Simulation summary

| Formula | Space group | System | Method | Remark | Result |
|---|---|---|---|---|---|
| amorphous SiO2 with 4.1 OH per nm² | - | band of the antisymmetric C-H stretch of CH3 bonded to Si (4 modes per cell) at the reacting site before the step O-H* + O-SiMe2(NMe2)* → (O)2SiMe2* + HNMe2 (earlier: SiMe2(NMe2)2 binds at O-H and loses NMe2 as HNMe2), 1.5 nm² cell | rev-vdW-DF2 | such values missed their lab check in r2SCAN+rVV10; one small patch, and a learned potential made the glass | harmonic wavenumber (intensity-weighted mean) 3018 cm-1 |
| diamond cubic Si | - | C–O defect pair (C_Si–Oᵢ), charge 0, Cs symmetry, local vibrational mode: the highest of 5, an asymmetric Si-O-Si stretch | PBEsol at r²SCAN's lattice | - | harmonic wavenumber (64-site cell, one k-point) 1087 cm-1 |
| NH₂/NH-terminated β-Si₃N₄(0001) (6.0 NH₂ nm⁻², 6.0 NH nm⁻²) | - | band of the twist of CH2 bonded to C and N (3 modes per cell) at the reacting site after the step N-H* + Hf(NEtMe)4 → N-Hf(NEtMe)3* + HNEtMe, cell covering 1.5 square nanometres | GGA-PBEsol | such values missed their lab check in r2SCAN+rVV10; the product may have lower forms | harmonic wavenumber (intensity-weighted mean) 1261 cm-1 |
| monoclinic HfO₂ | P2₁/c | Al–H defect pair (Al_Hf–Hᵢ), charge -2, C1 symmetry, local vibrational mode: the highest of 3 | PBEsol at r²SCAN's lattice | - | harmonic wavenumber 1349 cm-1 |